First-principles data

According to r2SCAN, the S interstitial (S_i) in TiN (Fm-3m) (most stable site, S takes a site of N and pushes that atom out, S next to 6 Ti and 6 N, host N displaced off the lattice sites) has a lowest of the three local vibrational mode energies of S (host atoms fixed) of 47 meV, an intermediate ħω of the three localized S modes in a rigid host lattice of 53 meV and an energy of the highest of the three local vibrational modes of S in a frozen host lattice of 55 meV. According to r2SCAN, S migration by the interstitial mechanism in Ir (Fm-3m) (at the highest saddle for diffusion in three dimensions, S next to 4 Ir) has a lower S vibrational frequency ħω normal to the jump path in a rigid host lattice of 78 meV and a higher S vibrational frequency ħω normal to the jump path in a rigid host lattice of 78 meV.